Crystal; System; Functional; Remark; Result
amorphous Si40O70 cell representing SiOₓ at x = 1.75; reaction Si-O + H2 → Si-H + H-O of one molecule with one Si-O bond, single representative bond, d(Si–O) = 1.63 Å, ∠Si–O–Si = 144°, attacked Si bonded to 3 O + 1 Si, leaving O to 2 Si; transition-state theory on r2SCAN+rVV10; "not checked against measurements; the glass is a bond-switching model; no tunnelling or back reaction"; log10 prefactor (s⁻¹, incl. ZPE term, 900 °C) 9.1
amorphous Si44O66 cell representing SiOₓ at x = 1.5; reaction Si-O + HCl → Si-Cl + H-O of one molecule with one Si-O bond, single representative bond, d(Si–O) = 1.63 Å, ∠Si–O–Si = 146°, attacked Si bonded to 3 O + 1 Si, leaving O to 2 Si; transition-state theory on r2SCAN+rVV10; "not checked against measurements; the glass is a bond-switching model; rough, as the saddle's unstable mode wasn't resolved; the attacked bond doesn't fully break; no tunnelling or back reaction"; log10 prefactor (s⁻¹, incl. ZPE term, 900 °C) 12.3
Si4O5N2 in non-crystalline form; reaction Si-O + H2 → Si-H + H-O of one molecule with one Si-O bond, local geometry of one site picked for low-energy transition and final states: 1.65 Å bond from the attacked Si (2 O and 2 N ligands) to the leaving O (bound to 2 Si, 91° apart); transition-state theory on r2SCAN+rVV10; "not checked against measurements; a learned potential made the glass; other bonds change too; no tunnelling or back reaction"; "log10 prefactor (s⁻¹, incl. ZPE term, 25 °C) 12.7; log10(k/s⁻¹) at 400 °C, with the molecule already next to the bond 6.3; log10 of the rate in s⁻¹, normalized per bond, at the equilibrium gas loading for 1 bar and 400 °C -4.2; log10 prefactor (s⁻¹, incl. ZPE term, 400 °C) 12.4; log10(k/s⁻¹) at 900 °C, with the molecule already next to the bond 8.7; log10 of the rate in s⁻¹, normalized per bond, at the equilibrium gas loading for 1 bar and 900 °C 0.3"
amorphous La2Si2O7; reaction Si-O + HF → Si-F + H-O of one molecule with one Si-O bond, at one 1.61 Å bond picked as typical, with the attacked Si bonded to 4 O, and the leaving O to 1 Si and 3 La at angles of 94°, 96° and 145° to the bond; transition-state theory on r2SCAN+rVV10; "not checked against measurements; a learned potential made the glass; other bonds change too; includes the molecule's move from another atom, where it may react more easily; rough, as the saddle's unstable mode wasn't resolved; the attacked bond doesn't fully break; no tunnelling or back reaction"; "log10 prefactor (s⁻¹, incl. ZPE term, 25 °C) 12.2; log10 prefactor (s⁻¹, incl. ZPE term, 400 °C) 12.3; log10 prefactor (s⁻¹, incl. ZPE term, 900 °C) 12.3"
amorphous SiC:H dielectric whose H atomic fraction is 42% (represented by Si40C44H60); reaction Si-Si + HBr → Si-Br + H-Si of one molecule with one Si-Si bond, at one 2.39 Å bond picked for a low transition state, for a low product and as typical, with the attacked Si bonded to 2 C and 2 Si, and the leaving Si to 1 H, 2 C and 1 Si at angles of 98°, 116° and 116° to the bond; transition-state theory on r2SCAN+rVV10; "not checked against measurements; the glass is a bond-switching model; no tunnelling or back reaction"; "log10 prefactor (s⁻¹, incl. ZPE term, 25 °C) 13.8; log10(k/s⁻¹) at 400 °C, with the molecule already next to the bond 7.1; log10 of the rate in s⁻¹, normalized per bond, at the equilibrium gas loading for 1 bar and 400 °C -4.0; log10 prefactor (s⁻¹, incl. ZPE term, 400 °C) 13.3; log10(k/s⁻¹) at 900 °C, with the molecule already next to the bond 9.6; log10 of the rate in s⁻¹, normalized per bond, at the equilibrium gas loading for 1 bar and 900 °C 0.2"
a-SiO2 after densification; reaction Si-O + H2 → Si-H + H-O of one molecule with one Si-O bond, single site chosen for a low-energy product: bond length 1.65 Å, Si under attack with 4 O neighbors, departing O with 2 Si neighbors and a bond angle of 124°; transition-state theory on r2SCAN+rVV10; "not checked against measurements; the glass is a bond-switching model; no tunnelling or back reaction"; log10 prefactor (s⁻¹, incl. ZPE term, 900 °C) 11.8
non-crystalline silicon oxycarbide containing 9 atom % C but no H (simulation cell Si42C10O64); reaction Si-O + HBr → Si-Br + H-O of one molecule with one Si-O bond, attack at the Si of one SiO3C1 unit, 1.65 Å bond picked for low saddle-point energy, leaving O shared by 2 Si with a bridging angle of 92°; transition-state theory on r2SCAN+rVV10; "not checked against measurements; the glass is a bond-switching model; the highest of 2 saddles; no tunnelling or back reaction"; "log10 prefactor (s⁻¹, incl. ZPE term, 25 °C) 12.7; log10(k/s⁻¹) at 400 °C, with the molecule already next to the bond 8.6; log10 of the rate in s⁻¹, normalized per bond, at the equilibrium gas loading for 1 bar and 400 °C 5.2; log10 prefactor (s⁻¹, incl. ZPE term, 400 °C) 12.5; log10(k/s⁻¹) at 900 °C, with the molecule already next to the bond 10.3; log10 of the rate in s⁻¹, normalized per bond, at the equilibrium gas loading for 1 bar and 900 °C 5.4"